Q: What does PBEsol give for a (110)-oriented surface of chernovite-(Y) (yttrium orthoarsenate) (7.5 Å film)?
A: The electron affinity is 4.13 eV.

Q: What does LDA give for a sheet of WSeTe (P63mc) (3 layers) (remark: doubtful)?
A: The electron affinity is 3.43 eV.